Computed values

## Ba₃Al₃NbSi₂O₁₄ (P321)
r²SCAN, from the elastic constants results
longitudinal sound velocity vl (polycrystalline average): 6.24 km/s
S-wave velocity VS of the polycrystalline aggregate: 3.45 km/s
ΘD (elastic): 474 K

## NiAsO₃ (P1)
r²SCAN, from the elastic constants results
longitudinal sound velocity vl (polycrystalline average): 5.70 km/s
S-wave velocity VS of the polycrystalline aggregate: 3.09 km/s
ΘD (elastic): 443 K

## FeV₃(PO₄)₆ (R3)
r²SCAN+U, from the elastic constants results
longitudinal sound velocity vl (polycrystalline average): 6.36 km/s
S-wave velocity VS of the polycrystalline aggregate: 3.83 km/s
ΘD (elastic): 538 K

## MgBeS₂ (Pna2₁)
r²SCAN, from the elastic constants results
longitudinal sound velocity vl (polycrystalline average): 7.44 km/s
S-wave velocity VS of the polycrystalline aggregate: 3.99 km/s
ΘD (elastic): 503 K

## Sc2TeO6 (P42/mnm)
r²SCAN, from the elastic constants results
longitudinal sound velocity vl (polycrystalline average): 8.05 km/s
S-wave velocity VS of the polycrystalline aggregate: 4.43 km/s
ΘD (elastic): 634 K

## Al5Sb3Te3 (Pmm2)
r²SCAN, from the elastic constants results
longitudinal sound velocity vl (polycrystalline average): 4.02 km/s
S-wave velocity VS of the polycrystalline aggregate: 2.30 km/s
ΘD (elastic): 239 K

## La₂Be₂O₅ (C2/c)
r²SCAN, from the elastic constants results
longitudinal sound velocity vl (polycrystalline average): 6.58 km/s
S-wave velocity VS of the polycrystalline aggregate: 3.68 km/s
ΘD (elastic): 537 K

## YMoO3 (Pnma)
r²SCAN+U, from the elastic constants results
longitudinal sound velocity vl (polycrystalline average): 6.70 km/s
S-wave velocity VS of the polycrystalline aggregate: 3.38 km/s
ΘD (elastic): 483 K

## Y₄Zr₃O₁₂ (P1̄)
r²SCAN, from the elastic constants results
longitudinal sound velocity vl (polycrystalline average): 7.16 km/s
S-wave velocity VS of the polycrystalline aggregate: 3.88 km/s
ΘD (elastic): 542 K

## Ag₂ZnSiS₄ (Pc)
r²SCAN+rVV10, from the elastic constants results
longitudinal sound velocity vl (polycrystalline average): 4.67 km/s
S-wave velocity VS of the polycrystalline aggregate: 2.09 km/s
ΘD (elastic): 255 K

## Ra₅MoN₅ (C2/m)
r²SCAN+rVV10, from the elastic constants results
longitudinal sound velocity vl (polycrystalline average): 2.71 km/s
S-wave velocity VS of the polycrystalline aggregate: 1.47 km/s
ΘD (elastic): 157 K

## Li(C₂H₃N)(BF₄) (P2₁/c)
r²SCAN, from the elastic constants results
longitudinal sound velocity vl (polycrystalline average): 3.01 km/s
S-wave velocity VS of the polycrystalline aggregate: 1.81 km/s
ΘD (elastic): 260 K